First-principles data

| Crystal | Symmetry | System | Theory | Density of states within about 0.2 eV of the Fermi energy [states/eV per atom] |
|---|---|---|---|---|
| LaRhSn2 | Cmcm | (100) facet, 11.3 Å thick film | r²SCAN | 0.650 |